First-principles data

| Compound | Case | Method | Remark | net Bader charge of the adsorbate [e] | Work function shift upon adsorption [eV] | Highest harmonic vibrational frequency of the adsorbate [cm⁻¹] |
|---|---|---|---|---|---|---|
| SiH3SiH2 on Cl/Mo(110) at an Cl precoverage of 5.3 atoms/nm² | cell cross-section 1.12 nm^2 | rev-vdW-DF2 | the layer rearranges into a higher form than its reference, and a lower one may exist; an adsorbate has partly split; an adsorbed state may be short-lived | -0.90 | 0.18 | 2136 |